DFT results

| Formula | Case | Method | Remark | Quadrupole coupling C_Q of ⁶⁷Zn [MHz] | Field-gradient asymmetry η |
|---|---|---|---|---|---|
| indium zinc oxide (amorphous, 1 In per 2 Zn) | Zn atom (bonded to 4 O; 2.55 Å from the defect) at an O vacancy holding two H (charge 0; as two H on metals; the missing O was bonded to 2 In and 2 Zn; nearest metals Zn at 1.9 Å, In at 2.4 Å, Zn at 2.6 Å, In at 2.8 Å and Zn at 3.0 Å) | DFT (r2SCAN) | such values missed their lab check; a learned potential made the glass; the sign means little, as η is near 1 | -17.8 | 0.95 |
| amorphous In-Ga-Zn oxide (In:Ga:Zn = 2:1:3) | Zn atom (bonded to 4 O; 2.46 Å from the defect) at interstitial H (charge -1; as H on metal; nearest metals Zn at 1.6 Å, In at 1.9 Å, Zn at 2.4 Å, Zn at 2.5 Å and Ga at 2.9 Å) | DFT (r2SCAN) | such values missed their lab check; a learned potential made the glass; usually not the lowest form at this charge | 14.2 | 0.36 |